{"compound": "Zn at the Σ17 (530)[001] symmetric tilt grain boundary in bcc Mo", "system": "1.15 solute atoms per nm²", "method": "DFT-r2SCAN", "remark": "this method missed its lab check", "min. E_seg, E(most stable segregation site) − E(most stable site in bulk Mo) [eV]": -0.55}